Within HSE06+D3, Ga2 In1 Sb3 [#9] is found to have a calculated electronic band gap of 0.89 eV.

Within MPB, on r²SCAN with the gap of HSE06, SrLa4Si3O13 [P63] is found to have a short-wavelength limit of anomalous group-velocity dispersion in a waveguide of 569 nm.

Ge2Te3 [P-3m1] was studied in optB86b-vdW, where its total magnetic moment per atom equals 0.00 μB/atom.

Li4 Ni3 O16 Sb2 Ti3 [#8] was studied in DFT-HSE06 (remark: with a line 69% as strong at 642 cm⁻¹), where its ω of the strongest Raman mode in HSE06 equals 709 cm-1.

the Nb3 Rh7 (010) surface [#65] was studied in DFT-r2SCAN, where its E_surf equals 2.73 J/m2.

Within r²SCAN+U, with HSE06's ε∞, Ca3 Fe2 O12 Si1 Zr2 [#142] is found to have a static ε_r of 14.3.

Within DFT-r2SCAN, 14H-silicon carbide (temperature: 300, grain: 1) is found to have an isotropic average of the lattice thermal conductivity tensor at 300 K without isotopic disorder (phonon Boltzmann equation, r2SCAN meta-GGA) of 382.53 W/m-K, a four-phonon scattering fraction for heat-carrying modes at 300 K from the Boltzmann transport equation with r2SCAN of 1.1 % and a phonon mean free path at which the normalized cumulative κ_L reaches 0.5 (BTE with r2SCAN, T = 300 K) of 540.3 nm.

Within Boltzmann equation in r²SCAN, Cd1 Cu2 Se2 Sn1 Te2 [#5] (temperature: 300) (remark: without scattering by electrons) is found to have a κ_l,avg (300 K, phonon BTE, r2SCAN) of 4.09 W/m-K, a lattice contribution to the thermal conductivity along the least conducting axis at 300 K, calculated by solving the BTE with the r²SCAN functional of 3.71 W/m-K and a highest-to-lowest directional ratio of lattice thermal conductivity κ_l at 300 K obtained by solving the BTE with r2SCAN force constants of 1.17.